First-principles data

crystal & system & functional & remark & ¹⁷O C_Q [MHz] \\
\hline
amorphous InGaZnO4 (cooled at 270 K/ps) & O atom (bonded to 3 In and 1 Ga at 1.89 to 2.27 Å), defect-free, quenched sample 5 & HSE06 on r2SCAN geometries & such values missed their lab check; a learned potential made the glass; the sign means little, as η is near 1 & -2.10 \\